DFT results

Within DFT-HSE06, V_O defect in the interface region of a-Al<sub>2</sub>O<sub>3</sub> on a-InGaZn<sub>4</sub>O<sub>7</sub> (a-Al<sub>2</sub>O<sub>3</sub> side, 3.0 Å from interface 2, site with 3 Al nearest neighbors) (remark: one site in one model; one charge is only metastable; this method missed its lab check) is found to have an E(+1/0) − E<sub>V</sub>, with E<sub>V</sub> of amorphous InGaZn<sub>4</sub>O<sub>7</sub> of 2.53 eV, a (+1/0) charge transition level below the CBM of amorphous InGaZn<sub>4</sub>O<sub>7</sub> of -0.06 eV, an E(+1/0) − E<sub>V</sub>, with E<sub>V</sub> of amorphous Al<sub>2</sub>O<sub>3</sub> of 2.47 eV and a (+1/0) charge transition level below the CBM of amorphous Al<sub>2</sub>O<sub>3</sub> of 2.97 eV.
Within DFT-r2SCAN, an O vacancy with added H and F near the interface of amorphous HfO<sub>2</sub> on amorphous InGaZn<sub>4</sub>O<sub>7</sub> (0.6 Å deep in a-InGaZn<sub>4</sub>O<sub>7</sub>, measured from interface 1) (remark: one site in one model; one charge is only metastable; the same calculation in HSE06 missed its lab check) is found to have an E(+2/+1) − E<sub>V</sub>, with E<sub>V</sub> of amorphous InGaZn<sub>4</sub>O<sub>7</sub> of 4.46 eV.